{"compound": "L21 AlCo2Nb", "method": "HSE", "remark": "without LO-TO splitting", "highest phonon wavenumber at q = 0 (without LO–TO splitting) [cm⁻¹]": 315}
{"compound": "AgRh2La2", "space_group": "P2/m, no. 10", "system": "-2.4% biaxial strain in the (001) plane", "method": "PET-MAD-S 1.6 (machine-learned potential)", "remark": "without LO-TO splitting", "highest phonon wavenumber at q = 0 (without LO–TO splitting) [cm⁻¹]": 157}
{"compound": "Al4P3Sb", "space_group": "P3m1", "method": "DFT-LDA", "atomic volume [A^3/atom]": 21.9}
{"compound": "W5MoN6", "space_group": "P-6m2", "method": "BEEF-vdW", "density of states within about 0.4 eV of the Fermi energy [states/eV per atom]": 0.557}
{"compound": "Ag2YLaSr2Se6", "space_group": "Cm, no. 8", "method": "SevenNet-l3i5 (machine-learned potential)", "enthalpy of formation [eV per atom]": -1.53}
{"compound": "LaPt2CuSi2", "space_group": "P-3m1", "system": "on the lattice of LaPt2PdSi2", "method": "AM05", "density of states within about 0.2 eV of the Fermi energy [states/eV per atom]": 0.545}
{"compound": "TiCs2Se3", "space_group": "Cmcm, no. 63", "method": "HSE", "calculated Eg [eV]": 1.85}
{"compound": "Ni2GaAl", "space_group": "Fm-3m", "method": "PET-OMAD-S (machine-learned potential)", "shear modulus (VRH average) [GPa]": 42.80, "VRH Young's modulus [GPa]": 117.6, "elastic stiffness c11 [GPa]": 168.2, "elastic stiffness c12 [GPa]": 149.2, "elastic stiffness c44 [GPa]": 101.6, "ν_VRH": 0.374}
{"compound": "MoNb", "space_group": "Imma, no. 74", "method": "HSE", "enthalpy of formation [eV per atom]": -0.14}
{"compound": "AlP", "space_group": "P4_2/mnm, no. 136", "system": "+3% biaxial strain in the (100) plane, other dimensions held", "method": "PET-OMat-S+D3(BJ) (machine-learned potential)", "E_strain [meV per atom]": 21.21, "average in-plane stress (tensile positive) [GPa]": 5.094}
{"compound": "SnSi2", "space_group": "P3m1, no. 156", "system": "+3.6% biaxial strain in the (0001) plane", "method": "GGA-PBEsol", "atomic volume [A^3/atom]": 25.8}
{"compound": "Pb6SSeTe4", "space_group": "P3m1", "method": "DFT-LDA", "enthalpy of formation [eV per atom]": -0.42}
{"compound": "NiFePt2Ca4N2", "space_group": "I4/mmm, no. 139", "system": "+1.6% biaxial strain in the (001) plane, other dimensions held", "method": "GGA-PBEsol", "lowest Γ-point phonon frequency excluding acoustic modes (imaginary reported as negative) [cm⁻¹]": 26.99}
{"compound": "AlInCaTe4", "space_group": "P4/nbm, no. 125", "method": "DFT-LDA", "calculated Eg [eV]": 0.45}
{"compound": "CsKSeS", "space_group": "P3m1", "method": "PET-MAD-S 1.6 (machine-learned potential)", "bulk modulus B [GPa]": 16}
{"compound": "Sr3Al2O6", "space_group": "I4/mmm", "method": "MACE-MPA-0 (machine-learned potential)", "shear modulus (VRH average) [GPa]": 70.14, "VRH Young's modulus [GPa]": 176.1, "elastic stiffness c11 [GPa]": 188.2, "elastic stiffness c12 [GPa]": 126.5, "elastic stiffness c13 [GPa]": 58.56, "elastic stiffness c33 [GPa]": 218.4}
{"compound": "Ga2B2AsBi3", "space_group": "C2, no. 5", "method": "GGA-PBEsol", "atomic volume [A^3/atom]": 23.2}
{"compound": "CoIn", "space_group": "Pm-3m", "method": "MACE-MPA-0 (machine-learned potential)", "atomic volume [A^3/atom]": 15.3}
{"compound": "SnSi2CGe2", "space_group": "Imm2, no. 44", "method": "optB88-vdW", "bulk modulus B [GPa]": 75}
{"compound": "SnAu2STe2", "space_group": "P3m1, no. 156", "method": "GGA-PBEsol", "enthalpy of formation [eV per atom]": -0.11}
{"compound": "ordered Mg0.125Zn0.875S0.5Se0.5", "space_group": "P3m1, no. 156", "method": "GGA-PBEsol", "calculated Eg [eV]": 1.41}
{"compound": "ordered Cd0.75Hg0.25S0.5Se0.5", "space_group": "R3m, no. 160", "method": "DFT-LDA", "atomic volume [A^3/atom]": 25.9}
{"compound": "In2ScYN4", "space_group": "P2/m, no. 10", "system": "+2.4% biaxial strain in the (001) plane, other dimensions held", "method": "GGA-PBEsol", "calculated Eg [eV]": 1.44}
{"compound": "Pd5Sn7", "space_group": "I4mm", "method": "HSE03", "density of states within about 0.4 eV of the Fermi energy [states/eV per atom]": 0.320}